Simulation summary

1. monoclinic Hg4Se3S (Pm): rev-vdW-DF2 hole conductivity effective mass (directional harmonic mean) 0.614 m_0, maximum phonon frequency at Γ (simulation cell) 291.3 1/cm